DFT results

| Crystal | Space group | Method | Average discharge voltage to a 0.05 V cutoff vs. Li metal [V] | Lithium storage capacity with a lower cutoff voltage of 0.05 V [mAh/g] | Relative volume change upon reaction with lithium down to 0.05 V [%] |
|---|---|---|---|---|---|
| NiMn2S4 | Imma | r2SCAN | 1.62 | 722 | 82 |